Task: estimate the LDA result for GaVO4 (space group Pnc2) (remark: doubtful: it includes the strain energy of another functional's geometry).
Answer: ΔH_f -2.41 eV/atom